Simulation summary

With DFT-r2SCAN, we obtain for ordered Na2Se2.5S0.5 (Cm) an average distance between each S atom and its closest neighbour of 2.258 Å and an average distance between each Se atom and its closest neighbour of 2.340 Å.